Calculated properties

Formula & Space group & System & observed & Functional & Result \\
\hline
Ca3 Ge1 La2 Sb3 & P6$_3$/mcm & - & - & r2SCAN & theoretical density 4.85 g/cc; atomization energy per atom 3.88 eV/atom; D(E$_F$) 0.664 per eV per atom \\
KBa2GdTe4 & Fmm2 & - & - & r2SCAN+rVV10 & theoretical density 5.11 g/cc; atomization energy per atom 4.25 eV/atom \\
As2 Ba1 Mn1 Ru1 & P4/nmm & - & - & r2SCAN & theoretical density 6.56 g/cc; atomization energy per atom 4.36 eV/atom; D(E$_F$) 0.241 per eV per atom \\
As2 In1 Tl3 & P$\bar{1}$ & - & - & r2SCAN+rVV10 & theoretical density 8.42 g/cc; atomization energy per atom 2.74 eV/atom; D(E$_F$) 0.04 per eV per atom \\
Au1 Rb1 S2 & P4/mbm & - & - & r2SCAN & theoretical density 5.36 g/cc; formation energy with respect to competing phases -19 meV atom⁻¹; atomization energy per atom 3.23 eV/atom \\
Cs3Ac2Cl9 & P321 & - & - & PBE & theoretical density 3.16 g/cc; formation energy with respect to competing phases 76 meV atom⁻¹; atomization energy per atom 3.87 eV/atom \\
Fe2 Lu1 Si2 & I4/mmm & - & - & r2SCAN & theoretical density 7.61 g/cc; formation energy with respect to competing phases -39 meV atom⁻¹; atomization energy per atom 5.16 eV/atom; D(E$_F$) 0.30 per eV per atom \\
Cl5 O24 W9 & P2 & - & - & r2SCAN & theoretical density 4.41 g/cc; formation energy with respect to competing phases 49 meV atom⁻¹; atomization energy per atom 5.94 eV/atom \\
Hf1 Rb2 S3 & P6$_3$/mcm & - & - & r2SCAN+rVV10 & theoretical density 4.45 g/cc; formation energy with respect to competing phases 54 meV atom⁻¹; atomization energy per atom 4.61 eV/atom \\
TcO3Cl & R3m & - & - & r2SCAN+rVV10 & theoretical density 3.03 g/cc; atomization energy per atom 4.55 eV/atom \\
AlTi3N5 & Cm & - & - & r2SCAN & theoretical density 4.19 g/cc; atomization energy per atom 6.18 eV/atom \\
Bi2 Cl1 In1 Se4 & C2/m & - & - & r2SCAN+rVV10 & theoretical density 7.02 g/cc; atomization energy per atom 3.15 eV/atom \\
Sr$_2$ZnOsO$_6$ double perovskite & - & - & - & r2SCAN & theoretical density 7.09 g/cc; formation energy with respect to competing phases -4 meV atom⁻¹; atomization energy per atom 5.18 eV/atom; D(E$_F$) 0.42 per eV per atom \\
GeO2 & I-4 & - & GeO2 (phase not stated): density 4.228 g/cm³ (given as specific gravity), cohesive energy 5.01 eV per atom (heats of formation) & r2SCAN & theoretical density 2.56 g/cc; formation energy with respect to competing phases 117 meV atom⁻¹; atomization energy per atom 4.89 eV/atom \\
As1 Pd1 Sc1 & P6$_3$mc & spin polarisation off & - & r2SCAN & theoretical density 7.07 g/cc; atomization energy per atom 4.80 eV/atom; D(E$_F$) 0.029 per eV per atom \\
Cu1 K1 Se3 Th1 & Cmcm & - & - & rev-vdW-DF2 & theoretical density 5.83 g/cc; formation energy with respect to competing phases -44 meV atom⁻¹ \\
Co4 Mn1 Ni1 & P$\bar{3}$m1 & - & - & r2SCAN & theoretical density 8.54 g/cc; atomization energy per atom 4.51 eV/atom; D(E$_F$) 0.924 per eV per atom \\
Cl3 Cu1 Fr1 & C2/c & - & - & r2SCAN+rVV10 & theoretical density 4.79 g/cc; formation energy with respect to competing phases -27 meV atom⁻¹ \\
CsLiBeO2 & Pbcm & - & - & r2SCAN+rVV10 & theoretical density 3.82 g/cc; formation energy with respect to competing phases 58 meV atom⁻¹; atomization energy per atom 4.57 eV/atom \\
Ba1 Ga1 Hf1 La1 O6 & I$\bar{4}$ & - & - & r2SCAN & theoretical density 7.87 g/cc; atomization energy per atom 6.47 eV/atom \\
Tl2SnF6 & Fm-3m & - & - & r2SCAN+rVV10 & theoretical density 6.83 g/cc; atomization energy per atom 3.95 eV/atom \\
Li7 Sn1 & Im$\bar{3}$m & - & - & r2SCAN & theoretical density 1.85 g/cc; atomization energy per atom 1.95 eV/atom; D(E$_F$) 0.37 per eV per atom \\
Fe1 Mg2 O6 Ti1 & R3 & - & - & PBE & theoretical density 4.07 g/cc; formation energy with respect to competing phases 36 meV atom⁻¹; atomization energy per atom 5.54 eV/atom \\
Li2Sr2BN3 & R-3m & - & - & PBE & theoretical density 3.44 g/cc; formation energy with respect to competing phases 72 meV atom⁻¹; atomization energy per atom 4.32 eV/atom \\
In2 Li2 Mg1 Pd3 & Pm & - & - & r2SCAN+rVV10 & theoretical density 7.56 g/cc; formation energy with respect to competing phases 39 meV atom⁻¹; atomization energy per atom 3.52 eV/atom; D(E$_F$) 0.32 per eV per atom \\
BaNiP & P63/mmc & - & - & r2SCAN & theoretical density 5.71 g/cc; formation energy with respect to competing phases 160 meV atom⁻¹; atomization energy per atom 4.21 eV/atom; D(E$_F$) 0.74 per eV per atom \\
LiReO4 & P63mc & - & LiReO4 (phase not stated): density 4.61 g/cm³ & r2SCAN+U & theoretical density 2.84 g/cc; formation energy with respect to competing phases 20 meV atom⁻¹ \\
Ba2 Nb1 O6 Pu1 & C2/m & - & - & r2SCAN & theoretical density 7.49 g/cc; formation energy with respect to competing phases -21 meV atom⁻¹; atomization energy per atom 6.33 eV/atom \\
Al3 Cu1 Ni2 Y3 & P$\bar{6}$2m & - & - & r2SCAN & theoretical density 5.33 g/cc; formation energy with respect to competing phases 18 meV atom⁻¹; atomization energy per atom 4.58 eV/atom; D(E$_F$) 0.61 per eV per atom \\
N3 V1 Zn2 & Cmc2$_1$ & - & - & r2SCAN & theoretical density 5.40 g/cc; formation energy with respect to competing phases -125 meV atom⁻¹; atomization energy per atom 4.26 eV/atom \\
Al2 Be1 Rh2 & P4/nmm & - & - & r2SCAN & theoretical density 7.05 g/cc; atomization energy per atom 5.15 eV/atom; D(E$_F$) 0.29 per eV per atom \\
K1 Nb2 O4 & Pmm2 & - & - & r2SCAN+rVV10 & theoretical density 4.78 g/cc; formation energy with respect to competing phases 44 meV atom⁻¹; atomization energy per atom 6.32 eV/atom; D(E$_F$) 0.30 per eV per atom \\